Calculated properties

When N₂OZr₆(0 0 1) (space group Pnnm) is calculated with DFT-r2SCAN, the surface energy is 1.9 J/m².
When AsIrZn (space group C2/m) is calculated with DFT-r2SCAN, the bulk modulus is 147 GPa.
When gallium selenide (GaSe) (space group Pnnm) is calculated with an independent-particle absorption spectrum (r2SCAN, shifted to HSE06's gap), the computed height of the onset of absorption above the band gap is 0.33 eV, the birefringence at 589 nm is 0.914 and the refractive index at 589 nm is 3.64. In experiments on GaSe (phase not stated), the size of the birefringence is 0.35 (single crystal, approximate) and the refractive index is 3 (at 514 nm, coarsely rounded value).
When Cu₅O₈V₂ (space group P1̄) is calculated with r2SCANh, the volume is 13 Å³ per atom.
We ran DFT-r2SCAN on Fe₇O₁₂Ta (space group P1) and found that its net moment is 0.2 μB per atom.
When CsS₄SbSc₄ (space group P6̄m2) (spin-orbit: if heavy) is calculated with the bands' velocities (r2SCAN, with PBEsol's spin-orbit correction), the plasma energy in r2SCAN, with any correction for spin-orbit coupling is 2.87 eV.
When zinc orthotitanate (Zn₂TiO₄) (space group Imma) is calculated with r2SCANh, the net moment is 0.0 μB per atom.
When Be₄CoCuO₆ (space group R3̄m) (temperature: 300) is calculated with r2SCAN+U, the lattice thermal conductivity along c at 300 K by the Boltzmann equation in r2SCAN+U is 41.02 W/(m K).